| Compound | Space group | Theory | Largest single-atom μ$_{orb}$ (magnitude) [μB] |
|---|---|---|---|
| cubic O$_{3}$RuSb | Pm$\bar{3}$m | r2SCAN+SOC | 0.003 |